First-principles data

- TiNb4Mo5 [P4/mmm]: r2SCAN formation energy from the elements -0.1 eV/atom
- rhombohedral PdPbF6 [R-3m]: r2SCAN formation energy from the elements -1.9 eV/atom